Computed values

According to r2SCAN+rVV10, the reaction SiH3Cl(g) → SiH2Cl* + H* (dissociative adsorption; SiH2Cl goes to the Ge atom and H to the Sn atom) at the two atoms of one dimer (bare Ge and bare Sn) on otherwise H-passivated Ge(001)-2×1 surface (2.56 nm² simulation cell) has a Si-Ge bond length of the newly formed bond in the product of 2.37 Å and a H-Sn bond length of the newly formed bond in the product of 1.72 Å.